First-principles data

rhombohedral ScRu2CoGa4(11-20) surface (space group R-3m, rhombohedral), slab thickness = 6.4 Å by DFT (PBEsol) -> work function 4.44 eV
tetragonal Co5GaAl4(110) surface (space group P4/mmm, tetragonal), slab thickness = 6.0 Å by HSE06 hybrid DFT -> work function 4.70 eV
trigonal Mg7Pd2Ag(11-20) surface (space group P3m1, trigonal), slab thickness = 4.6 Å by HSE06 hybrid DFT -> work function 3.47 eV
rhombohedral Ba2PtAl(11-20) surface (space group R3m, rhombohedral), slab thickness = 4.4 Å by WC -> work function 1.70 eV
orthorhombic ZrPtGe(001) surface (space group Pnma, orthorhombic), slab thickness = 3.8 Å by HSEsol -> work function 3.77 eV
tetragonal Hf3Zr2C2N3(110) surface (space group I4mm, tetragonal), slab thickness = 6.8 Å by DFT (PBEsol) -> work function 2.79 eV
monoclinic NiV2S4(001) surface (space group C2/m, monoclinic), slab thickness = 10.4 Å by r2SCAN meta-GGA -> work function 5.35 eV
hexagonal YbCdSn(10-10) surface (space group P-62m, hexagonal), slab thickness = 19.4 Å by DFT (PBEsol) -> work function 3.43 eV
Al5Se8, film, in (001) orientation,, around 10 angstroms thick, outermost selenium swapped out for sulfur by TM -> work function 5.56 eV
rhombohedral Au2Sn3(10-11) surface (space group R-3c, rhombohedral), slab thickness = 8.8 Å by HSEsol+SOC -> work function 4.44 eV
Zr4N, film, in (110) orientation,, around 11 angstroms thick, outermost zirconium swapped out for tin by HSE06 hybrid DFT -> work function 4.84 eV
Ni2Sn3, film, in (0001) orientation,, around 12 angstroms thick, outermost tin swapped out for germanium by MGGAC -> work function 4.85 eV
HfNbSn (space group I4/mmm), (100) surface, 6.0 Å film by HSE06 hybrid DFT -> work function 4.29 eV
NbPdZn2, (110) film, about 8 Å thick (on the ordered crystal's own axes), with Ti for the outermost Nb by r2SCAN meta-GGA (remark: doubtful) -> work function 4.22 eV
beta-FeB(001) surface, slab thickness = 7.9 Å by BLYP -> work function 4.43 eV [measured: FeB (Pnma): work function = 3.6 eV]
orthorhombic Ag2Cu(110) surface (space group Fmmm, orthorhombic), slab thickness = 7.6 Å by HSE06 hybrid DFT -> work function 4.03 eV